Q: What does r²SCAN give for MnNaKCl6 (C2) (spins parallel)?
A: The net magnetic moment is 0.3 μB per atom.

Task: estimate the GGA-PBEsol result for WCu2MgN4 (I-42m) (+1.5% uniaxial strain along [100]).
Answer: density of states within about 0.2 eV of the Fermi level 0.697 states/eV per atom, energy relative to the unstrained cell 0.671 meV/atom and uniaxial stress, positive in tension 1.228 GPa